We ran DFT-PBEsol on FeCo2Sn in #123 and found that its electronic density of states near the Fermi level (within about 0.2 eV) is 0.924 states/eV per atom, its Fermi velocity averaged over the Fermi surface is 2.416 10⁵ m/s, its spin polarization near EF is -57.01 % and its largest single-site spin moment (m_max) is 2.779 Bohr magnetons.

When CrRuTe in #63 (at 4 GPa) is calculated with HSE06+D3(BJ), the electronic density of states near the Fermi level (within about 0.2 eV) is 0.616 states/eV per atom.

We ran DFT-r2SCAN on Ir2Ge3 in C2/c and found that its electronic density of states near the Fermi level (within about 0.2 eV) is 0.194 states/eV per atom.

When FeAl5 in #189 is calculated with DFT-r2SCAN, the electronic density of states near the Fermi level (within about 0.2 eV) is 0.344 states/eV per atom, the spin polarization near EF is 68.80 % and the largest single-site spin moment (m_max) is 1.136 Bohr magnetons.

When CdPbTeO6 in #149 is calculated with DFT (LDA), the electronic density of states near the Fermi level (within about 0.2 eV) is 0.458 states/eV per atom.

We ran DFT-PBEsol on Mn2Fe5Pt3 in #10 (on the lattice of Mn2Fe5Ni3) (remark: doubtful) and found that its electronic density of states near the Fermi level (within about 0.2 eV) is 1.254 states/eV per atom, its spin polarization near EF is -7.39 % and its largest single-site spin moment (m_max) is 1.746 Bohr magnetons.

When SnReS4 in #12 (on the lattice of SnReSe4) is calculated with DFT-PBEsol, the electronic density of states near the Fermi level (within about 0.2 eV) is 0.709 states/eV per atom, the spin polarization near EF is 38.96 % and the largest single-site spin moment (m_max) is 1.190 Bohr magnetons.

When CaYB2Se6 in #148 is calculated with WC (remark: doubtful: the average over energy may be far from the value at the Fermi level itself, and can even change the other way), the electronic density of states near the Fermi level (within about 0.2 eV) is 0.700 states/eV per atom.

We ran DFT-r2SCAN on Ta2W3 in #166 (-1.5% uniaxial strain along [0001]) and found that its electronic density of states near the Fermi level (within about 0.2 eV) is 0.521 states/eV per atom, its elastic strain energy is 2.616 meV atom⁻¹ and its uniaxial stress (tension positive) is -3.747 GPa.

When Nb6MoCo in #47 is calculated with DFT-r2SCAN, the electronic density of states near the Fermi level (within about 0.2 eV) is 0.721 states/eV per atom.

When TaTi2SiC4 in #156 (-4.5% biaxial strain in the (10-10) plane, other dimensions held) is calculated with HISS, the electronic density of states near the Fermi level (within about 0.2 eV) is 0.172 states/eV per atom, the elastic strain energy is 81.30 meV atom⁻¹ and the average in-plane stress (tensile positive) is -25.27 GPa.

We ran DFT-PBEsol on NbB in #141 (at 10 GPa) and found that its electronic density of states near the Fermi level (within about 0.2 eV) is 0.259 states/eV per atom.

When In5N2As3 in #44 is calculated with MS0, the electronic density of states near the Fermi level (within about 0.2 eV) is 0.039 states/eV per atom.

When TiCo5Ni4 in #123 is calculated with DFT-PBEsol, the electronic density of states near the Fermi level (within about 0.2 eV) is 1.453 states/eV per atom, the spin polarization near EF is -71.66 % and the largest single-site spin moment (m_max) is 1.700 Bohr magnetons.

When CoZn2Ge in #194 is calculated with vdW-DF-C09, the electronic density of states near the Fermi level (within about 0.2 eV) is 0.267 states/eV per atom.

We ran DFT (LDA) on Ta2W5 in #166 and found that its electronic density of states near the Fermi level (within about 0.2 eV) is 0.382 states/eV per atom.